compound & system & method & remark & result \\
\hline
bare Ru(0001) & band of the skeletal bend at CH bonded to two C and Ru (mixed with the bend of CH bonded to two C and Ru; the 2nd highest in wavenumber of 4 such; one mode per cell) at the reacting site after the step RuCp2 → C10H9Ru* + H* (RuCp2 dissociates at a C-H bond of a ring), 1.0 nm² cell & rev-vdW-DF2 & not checked against measurements; the product may have lower forms & per-cell infrared absorption intensity for light polarized normal to the surface 0.0 km/mol \\
β-Si3N4(0001) with 6.0 NH2 and 6.0 NH per nm² & band of the antisymmetric C-H stretch of CH3 bonded to N (the lower in wavenumber of 2 such; 2 modes per cell) at the reacting site after the step N-Hf(NH2)(NMe2)2* + NH3 → N-Hf(NH2)2(NMe2)* + HNMe2 (earlier: Hf(NMe2)4 binds at N-H and loses NMe2 as HNMe2, then NH3 replaces the grafted group's NMe2 with NH2, releasing HNMe2), 1.5 nm² cell & DFT-PBEsol & not checked against measurements; another conformer than in r2SCAN+rVV10; the product may have lower forms; rough, from few k-points & in-plane infrared intensity Ix + Iy per cell 85 km/mol \\
a-InGaZnO4 terminated by OH at an areal density of 6.9 nm⁻² & band of the Ga-O stretch of O bonded to Ga and Si (mixed with the symmetric Si-O stretch of O bonded to Ga and Si; the lower in wavenumber of 2 such; one mode per cell) at the reacting site after the step O-H* + O-SiMe2(NMe2)* → (O)2SiMe2* + HNMe2 (earlier: SiMe2(NMe2)2 binds at O-H and loses NMe2 as HNMe2), 1.2 nm² surface cell & rev-vdW-DF2 & not checked against measurements; one small patch, and a learned potential made the glass; the product may have lower forms & per-cell infrared absorption intensity for light polarized normal to the surface 17 km/mol \\
bare Mo(110) & band of the antisymmetric Mo-C stretch of C bonded to three Mo and O (mixed with the skeletal bend at C bonded to three Mo and O; one mode per cell) at the reacting site after the step CoCp(CO)2 → Co(C5H5)(CO)* + CO*, 1.1 nm² cell & rev-vdW-DF2 & not checked against measurements; the product may have lower forms & per-cell infrared absorption intensity for light polarized normal to the surface 0.1 km/mol \\
Q³ α-cristobalite SiO2(101) surface (4.9 SiOH nm⁻²) & band of the bend of OH bonded to Si (mixed with the Si-O stretch of OH bonded to Si; the 2nd highest in wavenumber of 3 such; one mode per cell) at the reacting site before the step Zr-O-H* + HfCl4 → Zr-O-HfCl3* + HCl (earlier: ZrCl4 binds at O-H and loses Cl as HCl, then H2O replaces the grafted group's Cl with OH, releasing HCl (three times)), 1.6 nm² surface cell & r2SCAN+rVV10 & not checked against measurements & per-cell infrared absorption intensity for light polarized normal to the surface 13 km/mol \\
fully passivated Si(100)-2×1 with one OH on each dimer atom along one side of the row and one H on each along the other & band of the antisymmetric deformation of CH3 bonded to Si (6 modes per cell) at the reacting site after the step O-H* + SiMe3(NMe2) → O-SiMe3* + HNMe2, 1.2 nm² surface cell & DFT-PBEsol & not checked against measurements; the product may have lower forms & per-cell infrared absorption intensity for light polarized normal to the surface 7.3 km/mol \\
hydroxylated (-111)-oriented monoclinic HfO2 surface with 2.3 × 10¹⁴ terminal and 2.3 × 10¹⁴ bridging OH per cm² & band of the O-H stretch of hydrogen-bonded OH bonded to two Hf (one mode per cell) at the reacting site before the step OH* + MeSO3H → O3SMe* + H2O, 1.3 nm² surface cell & DFT-PBEsol & not checked against measurements; rough, from few k-points & in-plane infrared intensity Ix + Iy per cell 2500 km/mol \\
AlN(10-10) surface with each top-layer Al capped by one NH2 and each top-layer N by one H & band of the scissor of CH2 bonded to C and N (mixed with the antisymmetric deformation of CH3 bonded to C; antisymmetric deformation of CH3 bonded to N; 3 modes per cell) at the reacting site after the step N-H* + Hf(NEtMe)4 → N-Hf(NEtMe)3* + HNEtMe, 0.9 nm² surface cell & r2SCAN+rVV10 & not checked against measurements; noisy force constants; the product may have lower forms & per-cell infrared absorption intensity for light polarized normal to the surface 1.2 km/mol \\